First-principles data

When TaW2MoSe8 [Pmm2] (-1% biaxial strain in the (010) plane) is calculated with GFN1-xTB (tight binding), the V/N is 18.4 Å^3/atom.

We ran PBEsol on HZO [P-4m2, no. 115] ((100)-plane biaxial strain: -3%) (remark: without LO-TO splitting) and found that its highest optical phonon frequency at Γ is 692 cm-1.

When ZrPtAs<sub>2</sub>Cl<sub>2</sub> [P2/m, no. 10] is calculated with optB88-vdW, the D(E) averaged from about 0.2 eV below to about 0.2 eV above E<sub>F</sub> is 0.352 states/eV per atom.

When PZT 50/50 [P4mm, no. 99] ((100)-plane biaxial strain: -3%) is calculated with PBEsol (remark: without LO-TO splitting), the highest optical phonon frequency at Γ is 794 cm-1.